cubic Al2ZnS4 [Fd-3m], Al-site vacancy (V_Al) | r2SCAN with HSE06 band edges (remark: further charges may be stable) | unpaired electrons (charge +3): 0.00 | unpaired electrons (charge +2): 1 | unpaired electrons (charge +1): 0.00 | unpaired electrons (charge -1): 0.00 | unpaired electrons (charge -2): 1 | unpaired electrons (charge -3): 0.00